Computed values

## NaLiBe2P2 in P-3m1, neutral Na-on-Li antisite, 54-atom cell
mBEEF results
theoretical largest energy gap near the Fermi level: 1.997 eV
theoretical energy separation between the highest filled and lowest empty states: 1.997 eV

## ZrIBr2 in Ama2, Te substituting for I, 1 in 8
DFT-r2SCAN results
remark: doubtful: the cells may differ in a second way, such as a distortion that only some of them made, so their differences needn't come from the stated change
DOS within ~0.4 eV of E$_{F}$: 0.191 states/eV per atom